- Ba3Ga2SnGe [Imm2, No. 44]: r2SCAN mean Bader basin volume (Ba) 31.6 Å³, mean Bader basin volume (Ga) 26.9 Å³, mean Bader basin volume (Sn) 44.2 Å³, mean Bader basin volume (Ge) 39.4 Å³
- Ti4Nb4Mo3 [C2/m, No. 12]: r2SCAN mean Bader basin volume (Ti) 12.1 Å³, mean Bader basin volume (Nb) 18.8 Å³, mean Bader basin volume (Mo) 20.6 Å³
- Cs8Sb2Te [Immm, No. 71]: r2SCAN+rVV10 mean Bader basin volume (Cs) 41.7 Å³, mean Bader basin volume (Sb) 67.8 Å³, mean Bader basin volume (Te) 65.0 Å³
- AgSb4 [P2_1/c, No. 14]: r2SCAN+rVV10 mean Bader basin volume (Ag) 21.6 Å³, mean Bader basin volume (Sb) 31.3 Å³
- Cs3Y3PuS8 [R-3m, No. 166]: r2SCAN+rVV10 mean Bader basin volume (Cs) 36.4 Å³, mean Bader basin volume (Y) 14.6 Å³, mean Bader basin volume (Pu) 18.8 Å³, mean Bader basin volume (S) 33.2 Å³
- C6H18Cl4P2Si [P2_1/c, No. 14]: r2SCAN+rVV10 mean Bader basin volume (Si) 5.0 Å³, mean Bader basin volume (C) 12.4 Å³, mean Bader basin volume (P) 10.5 Å³, mean Bader basin volume (H) 6.4 Å³, mean Bader basin volume (Cl) 29.9 Å³
- KNa4Cu3Cl12 [Im-3, No. 204]: r2SCAN mean Bader basin volume (K) 24.5 Å³, mean Bader basin volume (Na) 8.9 Å³, mean Bader basin volume (Cu) 13.2 Å³, mean Bader basin volume (Cl) 31.3 Å³
- As2S5 [Fdd2, No. 43]: r2SCAN+rVV10 mean Bader basin volume (As) 22.6 Å³, mean Bader basin volume (S) 28.9 Å³
- C9H10N2S2 [P-1, No. 2]: r2SCAN+rVV10 mean Bader basin volume (C) 10.6 Å³, mean Bader basin volume (H) 6.2 Å³, mean Bader basin volume (N) 13.9 Å³, mean Bader basin volume (S) 28.3 Å³
- scheelite-type NH4TcO4: r2SCAN+rVV10 mean Bader basin volume (N) 14.2 Å³, mean Bader basin volume (H) 2.5 Å³, mean Bader basin volume (Tc) 10.6 Å³, mean Bader basin volume (O) 17.4 Å³
- HgPu2O2 [I4/mmm, No. 139]: r2SCAN mean Bader basin volume (Hg) 34.1 Å³, mean Bader basin volume (Pu) 20.4 Å³, mean Bader basin volume (O) 12.4 Å³
- Sc6As3P2S [C2/m, No. 12]: r2SCAN mean Bader basin volume (Sc) 10.8 Å³, mean Bader basin volume (As) 29.1 Å³, mean Bader basin volume (P) 27.8 Å³, mean Bader basin volume (S) 26.0 Å³
- Ti2Co2In [Immm, No. 71]: r2SCAN mean Bader basin volume (Ti) 11.1 Å³, mean Bader basin volume (Co) 16.8 Å³, mean Bader basin volume (In) 19.6 Å³
- Ba2Co2F11 [P3_2, No. 145]: r2SCAN+U mean Bader basin volume (Ba) 24.6 Å³, mean Bader basin volume (Co) 7.5 Å³, mean Bader basin volume (F) 14.4 Å³
- CsKZnSn [P2_1/m, No. 11]: r2SCAN mean Bader basin volume (Cs) 43.3 Å³, mean Bader basin volume (K) 25.6 Å³, mean Bader basin volume (Zn) 29.0 Å³, mean Bader basin volume (Sn) 58.8 Å³
- SrCaO2 [I4_1/amd, No. 141]: r2SCAN mean Bader basin volume (Sr) 16.3 Å³, mean Bader basin volume (Ca) 12.3 Å³, mean Bader basin volume (O) 16.7 Å³